First-principles data

1. bare anatase-phase TiO₂ (101) substrate, surface Ti atom (bonded to 5 O, and to N of the adsorbate; 0.4 Å below the adsorbate-free surface's top heavy atom) beside the adsorbed product of the step SiH3* → SiH2* + H* (earlier: SiH3(NiPr2) dissociates at its bond to NiPr2), adsorbed at an areal density of 0.86/nm²: PBEsol ΔSCF on r2SCAN+rVV10 geometries (remark: its lab check passed, but had no case like this; its calibration, in a metal, may not carry over; the product may have lower forms; less sure for a transition metal in a compound) binding energy Eb of the titanium 2p3/2 level with respect to the vacuum level of the surface without adsorbates (calibrated to one measured line) 462.40 eV